DFT results

uncovered (0001) face of cobalt, surface Co atom (bonded to 9 Co, and to Cl and Mo of the adsorbate; 0.2 Å above the adsorbate-free surface's top heavy atom) beside reacted MoOCl4 (split into Cl2MoO (on Co) and 2 × Cl (on Co)), coverage 1.19 per nm² by PBEsol ΔSCF on r2SCAN+rVV10 geometries (remark: its lab check passed, but had no case like this; its calibration, in a metal, may not carry over; other products may be lower; about the mean of a spin-split line) => Co 2p3/2 core-level binding energy (CLBE, Fermi-level reference, aligned to one measured peak) 778.21 eV
clean Si-Co-Si trilayer-terminated CoSi<sub>2</sub>(111), surface Co atom (bonded to 7 Si, and to Co of the adsorbate; 0.7 Å below the adsorbate-free surface's top heavy atom) beside reacted Co(CO)3(NO) (split into C2CoNO3 (on Co and Si) and CO (on Co)), coverage 0.91 per nm² by r2SCAN ΔSCF on r2SCAN+rVV10 geometries (remark: its lab check passed, but had no case like this; its calibration, in a metal, may not carry over; other products may be lower) => Co 2p3/2 core-level binding energy (CLBE, Fermi-level reference, aligned to one measured peak) 778.32 eV